DFT results

Within HSE06, (Si2O)≡B in place of (Si2O)≡Si• near the HfSiO<sub>4</sub>/Si(001) interface (distance from interface 1 0.7 Å, within Si, upper (001) face adjoining HfSiO<sub>4</sub>) (remark: one site in one model; one charge is only metastable; includes a wider rearrangement of the stack; the carrier is trapped on other atoms nearby; this method missed its lab check) is found to have a (+2/+1) charge transition level above the Si VBM of -0.03 eV.